Computed values

## Zr-Ga compound Zr₅Ga₃, thin (101)-oriented layer, ~7 Å thick
HSE12s results
electronic density of states near the Fermi level (within about 0.2 eV): 0.977 states/eV per atom

## W2B3 (Imm2), (100) surface, 4.5 Å film
PBEsol results
electronic density of states near the Fermi level (within about 0.2 eV): 0.440 states/eV per atom

## monoclinic Y-Ni-Au compound YNiAu (P2₁/c, No. 14), (001) face, 13.7 Å thick layer
LDA results
electronic density of states near the Fermi level (within about 0.2 eV): 0.672 states/eV per atom

## HfZr3N4 (P4/mmm), (110) surface, 11.4 Å film
PBEsol results
remark: doubtful
electronic density of states near the Fermi level (within about 0.2 eV): 0.307 states/eV per atom

## tetragonal Ti-In-Ga compound Ti₅In₄Ga (P4/mmm, No. 123)
vdW-DF3-opt2 results
electronic density of states near the Fermi level (within about 0.2 eV): 0.829 states/eV per atom

## tetragonal Rh-Ni-Cu compound RhNiCu₂ (I4̄m2, No. 119)
HSE06 results
electronic density of states near the Fermi level (within about 0.2 eV): 0.264 states/eV per atom
spin polarization ratio near the Fermi energy: -29.02 %
largest atomic spin magnetic moment: 1.080 Bohr magnetons

## tetragonal Co-Sn compound CoSn₄ (P4/nbm, No. 125), (101) face, 8.3 Å thick layer
HISS+SOC results
electronic density of states near the Fermi level (within about 0.2 eV): 0.352 states/eV per atom

## tetragonal ScHfTi₂Sb₂ (scandium hafnium titanium antimonide) (I4mm, No. 107), (100) face, 3.9 Å thick layer
PBEsol results
electronic density of states near the Fermi level (within about 0.2 eV): 1.853 states/eV per atom